compound, space group, case, theory, remark, result, expt.
GeO₆Si₂, "C2, No. 5", "(001) plane strained biaxially by +2.4%, remaining dimensions unchanged", LAK, -, calculated bandgap 5.36 eV, -
AlFe₃H, "Pm3̄m, No. 221", -, PBEsol, -, "ρ_calc 6.753 g cm⁻³; mean nearest-neighbour (NN) spacing 1.969 Å; a-axis lattice constant 3.636 Å; ⟨dNN⟩ (H site, 6-fold coordination) 1.818 Å", -
AlAs₂B, "P4̄m2, No. 115", -, r2SCAN0, -, calculated bandgap 2.15 eV, -
ordered W₀.₅Mo₀.₅Se₀.₂₅Te₁.₇₅, "P3m1, No. 156", -, GLLB-SC, doubtful, mh* (harmonic average over directions) 0.651 m_0, -
Fe₂O₆PbTi, "R3, No. 146", with the lattice vectors of PbFe₂SnO₆, PBE+U, -, magnetization M 0.00 μB/atom, -
titanium, "P6/mmm, No. 191", -, GFN1-xTB (tight binding), without LO-TO splitting, ω_max(Γ) 279 cm-1, -
PbZnSSe, P3m1, +1.5% uniaxial strain along [1-100], PBE+D3(BJ), doubtful: the gap is so narrow that the bands may be inverted, electron effective mass 0.12 m_0, -
B20 manganese monosilicide, -, +0.8% [111] uniaxial strain, r2SCAN, "doubtful: the run may have ended in a false, metastable or unconverged electronic or spin state", magnetization M 0.95 μB/atom, "unstrained MnSi (B20, P213): saturation moment per atom 0.2 μB (spontaneous moment per Mn; helimagnetic in zero field)"
Al₂Fe, "I4/mmm, No. 139", with the lattice vectors of RuAl₂, LDA (VWN)+SOC, doubtful, N(E) within ~0.2 eV of EF 0.243 states/eV per atom, -
GaAlO3, R32, R32 order with 12% unlike pairs, SevenNet-0 (machine-learned potential), -, "E − E(R32 order, 75% unlike pairs) 1.113 meV/atom", -
Ge2SSe, Pmn21, +1.2% shear strain between [100] and [001], PBE, doubtful: it includes the strain energy of another functional's geometry, energy relative to the unstrained structure 0.313 meV/atom, -
HfNiSi2, P4/mmm, -, MACE-MPA-0 (machine-learned potential), -, Hill shear modulus 56.81 GPa; aggregate Young's modulus Y (VRH) 153.8 GPa; second-order elastic constant C11 206.6 GPa; second-order elastic constant C12 154.9 GPa; second-order elastic constant C13 145.0 GPa; second-order elastic constant C33 282.6 GPa, -
Cd₂IP, "P3m1, No. 156", "(0001) plane strained biaxially by -2.4%, remaining dimensions unchanged", rev-vdW-DF2, without LO-TO splitting, ω_max(Γ) 300 cm-1, -
gallium telluride, -, 2D form, r2SCAN, without LO-TO splitting, ω_max(Γ) 290 cm-1, -
bütschliite C₂CaK₂O₆, -, -, PBEsol, -, static εr 7.2, -
cubic perovskite BTO, -, +1.5% [001] uniaxial strain, PBEsol, -, ρ_calc 6.088 g cm⁻³; mean nearest-neighbour (NN) spacing 2.155 Å; distance from barium to the closest atom in its first coordination shell 2.805 Å; longest center-to-vertex distance in the Ba coordination polyhedron 2.832 Å; mean transverse strain ε_trans -0.373 %, "unstrained BaTiO3 (cubic, Pm-3m): density 6.02 g/cm³"